crystal	space group	case	functional	remark	result
Cd3ZnSe3Te	Cm	+0.75% uniaxial strain along [100]	PBEsol	-	energy relative to the unstrained cell 0.236 meV/atom; uniaxial stress, positive in tension 0.361 GPa
K3TeO3F3	R3	-	LDA	doubtful: it includes the strain energy of another functional's geometry	energy of formation -2.24 eV/atom
alpha-Zr	P63/mmc	+1.5% shear strain between [11-20] and [0001]	EAM (force field)	-	energy relative to the unstrained cell 0.791 meV/atom; shear stress 0.720 GPa
CsClF₆	R-3, no. 148	-	LDA	-	energy of formation -1.50 eV/atom
PbCdSn₂Se₄	C2/m, no. 12	-	HSE06	-	calculated smallest direct gap 0.971 eV
LiAlF₄	Cmmm, no. 65	-	r²SCAN	doubtful: two programs disagree under PBEsol	lattice constant b 6.577 Å
RbZnP	P4/nmm, no. 129	-	PBEsol	-	shear modulus (Hill average) 17.59 GPa; Young's modulus (Hill average) 42.88 GPa; elastic constant C11 76.76 GPa; elastic constant C12 15.60 GPa; elastic constant C13 13.49 GPa; elastic constant C33 24.37 GPa
Sr₂Ca₄TeSe₅	C2, no. 5	applied [100]–[010] shear of +2.25%	HSE06	-	mean distance to the nearest neighbour 2.999 Å; shortest distance from Te to its first shell of neighbours 3.074 Å; longest distance from Te to its first shell of neighbours 3.235 Å